Simulation summary

Calculations on CrPd14Ga in P4/mmm with r2SCAN yield a mean atoms-in-molecules (AIM) basin volume for Cr of 10.4 Å^3, a mean atoms-in-molecules (AIM) basin volume for Pd of 15.3 Å^3 and a mean atoms-in-molecules (AIM) basin volume for Ga of 11.6 Å^3.
With r2SCAN, we obtain for Y5RhIn4 in P4/mmm a worst-axis resistivity scaling figure of merit ρ0 × λ of 54.1 ×10⁻¹⁶ Ω m² and a spin polarization P of the electric current of -5 %.
With r2SCAN, we obtain for Hf2ZrAu6 in C2/m an unscreened Drude plasma energy of 3.25 eV, a minimum Drude plasma frequency over polarization directions of 2.91 eV, an energy of the lowest plasmon mode of 12.09 eV, a percentage of solar radiation absorbed by an opaque slab of 48 %, a visible transmittance T_vis at a film thickness of 10 nm of 26 % and a width of the hyperbolic region of 0.00 eV.
Calculations on Rb4AuI2Cl in P2/m with r2SCAN+rVV10 yield a theoretical band gap of 3.7 eV.
Calculations on RbCeTe2 in R-3m with r2SCAN+rVV10 yield an effective mass of electrons of 18.00 m₀.
Calculations on Cs2RhOCl5 in Cmcm with r2SCAN+rVV10 shifted to the HSE06 gap yield a theoretical absorption threshold measured from the band-gap energy of 0.12 eV, an energy at which direct absorption first reaches 10 per micrometre of 3.01 eV, a direct contribution to the absorption coefficient at 589 nm of 0.00 per μm and a η_max of an ideal 0.5 μm thick solar cell (direct transitions only) of 8.3 %.
With r2SCAN, we obtain for La2Pd4Ge3Si in P-4m2 a principal component of the electric field gradient at the lanthanum site of 1.88 ×10²¹ V/m², a ηQ(La) of 0.41, an absolute value of the nuclear quadrupole coupling constant of lanthanum of 9.37 MHz, a highest NQR transition frequency for La of 1.97 MHz, a principal component of the electric field gradient at the silicon site of -3.77 ×10²¹ V/m² and a ηQ(Si) of 0.00.
Calculations on HfMnGe in P4/nmm with r2SCAN yield a G-modulus of 81.3 GPa, a Young's modulus E of 183 GPa, a ν of 0.12, a ρ of 10.1 g/cc, a bulk modulus (K) of 81.1 GPa and a universal elastic anisotropy index of 0.29.
Calculations on Tl2AgCo3F12 in R-3m with r2SCAN+U yield a m* of holes parallel to the (001) plane of 25 m₀ and an effective hole mass along the crystallographic c axis of 8.1 m₀.
With r2SCAN+rVV10, we obtain for Sn3As2Te6 in P-3 a mean atoms-in-molecules (AIM) basin volume for Sn of 25.7 Å^3, a mean atoms-in-molecules (AIM) basin volume for As of 25.0 Å^3 and a mean atoms-in-molecules (AIM) basin volume for Te of 39.3 Å^3.
Calculations on W8Mo in I4/mmm with r2SCAN yield a mean atoms-in-molecules (AIM) basin volume for W of 16.0 Å^3 and a mean atoms-in-molecules (AIM) basin volume for Mo of 14.8 Å^3.
With r2SCAN, we obtain for La2O2(O2) in C2/m a bulk modulus K of 127 GPa.
With r2SCAN+rVV10, we obtain for Sr2MgIr in R3m an average QTAIM charge of Sr of 1.04 e, an average QTAIM charge of Mg of 1.21 e and an average QTAIM charge of Ir of -3.28 e.
Calculations on Zr2Pd2In in P4/mbm with r2SCAN (remark: metallic, and in good metals electrons carry most of the heat) yield a bulk modulus divided by modulus of rigidity of 2.65, a longitudinal sound velocity vL of 4.88 km/s, a transverse acoustic velocity of 2.45 km/s, an average sound speed v_avg of 2.74 km/s, a ΘD of 305 K and an amorphous limit of the lattice thermal conductivity of 0.76 W/m-K.
Calculations on Ag2Ga3Al6 in R-3m with r2SCAN yield a principal component of the electric field gradient at the silver site of -1.38 ×10²¹ V/m² and a ηQ(Ag) of 0.00.
Calculations on MgCu2Zn2 in R-3m with r2SCAN yield an E_f of -0.1 eV per atom.
Calculations on Ag3ZrBr2Cl6 in C2/m with r2SCAN+rVV10 yield a 4d orbital population per Ag atom (occupied states) of 9.8, a DOS-weighted average of E − EF over occupied Ag 4d states of -2.59 eV, a 4d orbital population per Zr atom (occupied states) of 2.4, a 4p orbital population per Br atom (occupied states) of 5.4, a DOS-weighted average of E − EF over occupied Br 4p states of -2.18 eV and a 3p orbital population per Cl atom (occupied states) of 5.4.
Calculations on Ca3Al2TiO8 in P21 with r2SCAN yield an energy above hull (E_hull) of 0.0 meV/atom, an E_coh of 6.28 eV per atom and a ρ of 3.68 g/cc.
Calculations on K4LaNp3S8 in R-3m with r2SCAN+rVV10 yield a mean atoms-in-molecules (AIM) basin volume for K of 21.1 Å^3, a mean atoms-in-molecules (AIM) basin volume for La of 21.1 Å^3, a mean atoms-in-molecules (AIM) basin volume for Np of 21.5 Å^3 and a mean atoms-in-molecules (AIM) basin volume for S of 33.6 Å^3.
With r2SCAN+U, we obtain for TlCo3O6 in C2/m a mean atoms-in-molecules (AIM) basin volume for Tl of 18.4 Å^3, a mean atoms-in-molecules (AIM) basin volume for Co of 7.0 Å^3 and a mean atoms-in-molecules (AIM) basin volume for O of 11.8 Å^3.
Calculations on Ta2CoP in Amm2 with r2SCAN yield a dNN(Co–P) of 2.19 Å, a dNN(Ta–Co) of 2.57 Å and a dNN(Ta–P) of 2.58 Å.
Calculations on C10H10N4O2S2 in P-1 with r2SCAN+rVV10 yield a mean atoms-in-molecules (AIM) basin volume for C of 9.5 Å^3, a mean atoms-in-molecules (AIM) basin volume for H of 5.9 Å^3, a mean atoms-in-molecules (AIM) basin volume for O of 17.2 Å^3, a mean atoms-in-molecules (AIM) basin volume for N of 12.3 Å^3 and a mean atoms-in-molecules (AIM) basin volume for S of 26.0 Å^3.
With r2SCAN, we obtain for Zr2Ni7 in C2/m an average QTAIM charge of Zr of 1.63 e and an average QTAIM charge of Ni of -0.47 e.
Calculations on NbN in P-62m with r2SCAN yield a worst-axis resistivity scaling figure of merit ρ0 × λ of 37.7 ×10⁻¹⁶ Ω m².